Calculated properties

Compound & Symmetry & System & Functional & Remark & Surface energy [J m-2] \\
\hline
BaTa6O16 & Amm2 & (010) surface & DFT (r2SCAN) & - & 1.46 \\
nickel cobalt oxide Ni2Co3O8 & C2/m, no. 12 & (001) facet & DFT (r2SCAN) & - & 0.97 \\
iron cobalt silicide FeCoSi & P-3m1, no. 164 & (11-20) facet & DFT (r2SCAN) & - & 2.20 \\
calcium titanium oxide Ca6TiO8 & Fm-3m, no. 225 & (111) facet & DFT (r2SCAN) & - & 1.62 \\
Nb2MoO8 & P1 & (010) surface & DFT (r2SCAN) & - & 0.58 \\
Sc2AgAl intermetallic & P4/mmm, no. 123 & (110) facet & DFT (r2SCAN) & - & 1.33 \\
Ta5Ru intermetallic & C2/m, no. 12 & (001) facet & DFT (r2SCAN) & - & 2.91 \\
As3Te4 & R-3m, no. 166 & (0001) facet & DFT (LDA) & - & 0.24 \\
Mg4Al3Cr4AsS16 & P2/m & (11-1) surface & DFT (r2SCAN) & may be polar & 0.84 \\
In2ZnGeN4 & I-42m, no. 121 & (001) facet & DFT (r2SCAN) & may be polar & 2.26 \\
Zr6ON2 & Pnnm, no. 58 & (001) facet & DFT (r2SCAN) & - & 1.94 \\
Bi2TeSe6 & C2/m, no. 12 & (001) facet & r²SCAN+D4 & - & 0.16 \\